1. Mn₂F₅ in P-1: r²SCAN+U fit to orders, Monte Carlo T_N (fit to magnetic configurations) 140 K [experiment: Mn2F5 (phase not stated): Néel temperature = 54 K (magnetic measurements)]
2. CuFeO(AsO₄) in C2/c, transition: Néel: r²SCAN fit to orders, Monte Carlo T_N (fit to magnetic configurations) 261 K
3. NiO in P6₃/mmc, transition: Néel: r²SCAN+U fit to orders, Monte Carlo T_N (fit to magnetic configurations) 306 K [experiment: NiO (Fm-3m): Néel temperature = 523 K (first-order transition)]
4. VMoO₃ in R3c, transition: Néel: r²SCAN+U fit to orders, Monte Carlo T_N (fit to magnetic configurations) 379 K